Task: estimate the B2GP-PLYP-D3(BJ)//ωB97X-D3(BJ) result for gaseous RuF2(NH2) (name: amidodifluororuthenium) (remark: not checked against measurements).
Answer: vertical detachment energy (VDE) of the anion 2.16 eV